DFT results

## Al$_{5}$CoLa (P4/mmm, #123), at 3 GPa
r²SCAN results
change in cell volume: -3.134 %

## PbB2Se3S (C2)
CAM-B3LYP results
remark: doubtful: it includes the strain energy of another functional's geometry
alloy formation enthalpy from the I422 parent compounds PbB$_{2}$Se$_{4}$ and PbB$_{2}$S$_{4}$: 3.129 meV atom⁻¹

## CaLa (P4/nmm, #129)
GGA-PBEsol results
near-Fermi-level density of states (DOS, window half-width ≈ 0.2 eV): 1.260 states/eV per atom
orientationally averaged unscreened plasma frequency: 3.466 eV
intraband plasma frequency ω$_{p}$ (E ∥ ab): 3.846 eV
c-axis Drude plasma frequency: 2.542 eV
product of resistivity and electron mean free path, averaged over directions: 15.19 10⁻¹⁶ Ω m²
ab-plane ρ × λ: 12.54 10⁻¹⁶ Ω m²

## Co$_{2}$NiP$_{6}$Si$_{3}$ (C2, #5)
LAK results
remark: doubtful: it includes the strain energy of another functional's geometry
formation energy from the elements: -0.14 eV atom⁻¹

## glaserite-type K$_{3}$LuO$_{8}$V$_{2}$
r2SCAN+D3(BJ)-ATM results
lowest Γ-point phonon frequency excluding acoustic modes (imaginary reported as negative): 37.64 cm⁻¹
mean electronic dielectric constant ε$_{∞}$: 3.253
isotropically averaged refractive index n(λ → ∞): 1.804
Δn (n$_{e}$ − n$_{o}$): -0.013

## La$_{2}$OY$_{2}$ (P4/mmm, #123)
r²SCAN results
remark: doubtful: the cell and its end members may not have kept one structure
alloy formation enthalpy from the Pm$\bar{3}$m parent compounds La$_{4}$O and Y$_{4}$O: -66.33 meV atom⁻¹

## C$_{2}$SiV (Pmn2$_{1}$, #31), fixed WSiC$_{2}$ cell
r²SCAN results
near-Fermi-level density of states (DOS, window half-width ≈ 0.2 eV): 0.476 states/eV per atom
spin polarization near the Fermi level: 82.99 %
maximum spin magnetic moment on a single atom: 0.836 μB

## BeCd$_{3}$SeTe$_{3}$ (Amm2, #38)
mBEEF results
volume: 30.3 A^3/atom

## CdIn$_{2}$SeTe$_{3}$ (P1, #1)
MS0 results
volume: 34.7 A^3/atom

## F$_{6}$InNaTl$_{2}$ (I4/m, #87)
revPBE0 results
remark: without LO-TO splitting
maximum zone-center phonon frequency (no LO-TO splitting): 481 cm⁻¹

## ordered Mg$_{0.75}$Zn$_{0.25}$O (Pmmm, #47)
r2SCAN0 results
calculated smallest direct gap: 6.641 eV

## Ga$_{2}$Ru (Fddd, #70), biaxially strained by -1% in the (100) plane
r²SCAN results
remark: without LO-TO splitting
maximum zone-center phonon frequency (no LO-TO splitting): 303 cm⁻¹